Computed values

At the DFT (r2SCAN) level, Co on the Ni sublattice at the Σ5 (310)[001] symmetric tilt GB of NiSi2 with the fluorite structure (Γ = 1/0.92 atoms/nm²) (remark: not checked against measurements) shows a segregation energy at the most stable site, relative to a substitutional site in bulk NiSi2 (negative = favorable segregation) of 0.16 eV.